* a-GaZnO (Ga:Zn = 5:1), O atom (bonded to 3 Ga; 3.04 Å from the defect) at interstitial H (charge -1; as a hydroxyl; nearest metals Ga at 2.3 Å, Ga at 2.6 Å, Ga at 2.7 Å, Zn at 3.0 Å and Ga at 3.2 Å): r²SCAN (remark: such values missed their lab check; a learned potential made the glass; metals trap two of the electrons; includes a lasting rearrangement of the glass; the sign means little, as η is near 1) quadrupole coupling C_Q of ¹⁷O 3.99 MHz, field-gradient asymmetry η 1